Computed values

According to RPBE//rev-vdW-DF2, the reaction SiCl2I2* → SiClI2* + Cl* on Ru/Si-terminated CsCl-type RuSi(110) (remark: the path may rise further; it probably has a faster way to split; only an estimate, as no saddle converged; further bonds break past the saddle; the reactant is unbound in this method, so this means little) has an E_a from the adsorbed reactant of 0.14 eV.

At the rev-vdW-DF2 level, conversion of the ring species cyclo[C(CH2CH3)CH2CH2CH2CHCH]* to cyclo[C(CH2CH3)CH2CH2CHCHCH]* with release of H* onto Mo(110) (remark: this method missed its lab check) shows an E_a from the adsorbed reactant of 0.23 eV.

According to optB88-vdW//rev-vdW-DF2, conversion of the ring species cyclo[C(CH2CH)CH(O)CHCHCHCH]* to cyclo[C(CHCH)CH(O)CHCHCHCH]* with release of H* onto Ru(10-11) (remark: the same calculation in rev-vdW-DF2 missed its lab check) has an E_a from the adsorbed reactant of 0.41 eV.

According to RPBE//rev-vdW-DF2, the reaction Ni(dmap)* → Ni(CH3N(CH3)CHCH(CH3)O)* + H* on Ni/Si-terminated NiSi(111) (dmap: 1-dimethylamino-2-propoxide) has an E_a from the adsorbed reactant of 1.72 eV.

At the rev-vdW-DF2 level, Rh(acac)2 → Rh(CH3C(O)CHC(CH2)O)(acac) + H (all species adsorbed on Rh(211)) (acac: acetylacetonate) (remark: this method missed its lab check) shows an E_a from the adsorbed reactant of 0.35 eV.

At the r²SCAN+rVV10//rev-vdW-DF2 level, the reaction SiHCl* → SiCl* + H* on Si-terminated ZrSi2(021) (axes c < a < b) (remark: the same calculation in rev-vdW-DF2 missed its lab check; the barrier may be too low, as DFT didn't follow the whole path) shows an E_a from the adsorbed reactant of 0.18 eV.

According to RPBE//rev-vdW-DF2, the reaction CH3CH2CH2CH3* → CH3CH2CH2CH2* + H* on Si-terminated C49-TiSi2(021) (axes a < c < b) (remark: the reactant is unbound in this method, so this means little) has an E_a from the adsorbed reactant of 1.96 eV.

According to rev-vdW-DF2, the reaction CH3CCH2* → CH3* + CH2C* on N/Ti-terminated TiN(100) (remark: this method missed its lab check) has an E_a from the adsorbed reactant of 1.44 eV.

According to RPBE//rev-vdW-DF2, CH3CO* → CH3C* + O* on Ir(211) has an E_a from the adsorbed reactant of 1.58 eV.

At the r²SCAN+rVV10//rev-vdW-DF2 level, CH3NCH* → CH3N* + CH* on the Si-terminated (10-11) surface of hexagonal MoSi2 (remark: the same calculation in rev-vdW-DF2 missed its lab check; the barrier may be too low, as DFT didn't follow the whole path) shows an E_a from the adsorbed reactant of 1.19 eV.

According to rev-vdW-DF2, conversion of the ring species cyclo[CCCH2CHCHCCHCH]* to cyclo[CCCH2CHCCCHCH]* with release of H* onto Al/Ir-terminated IrAl(110) (remark: this method missed its lab check) has an E_a from the adsorbed reactant of 1.09 eV.

At the rev-vdW-DF2 level, H atom transfer from adsorbed CH3CH2C to the Al-terminated RuAl(100) surface, leaving CH3CHC* (remark: this method missed its lab check) shows an E_a from the adsorbed reactant of 0.58 eV.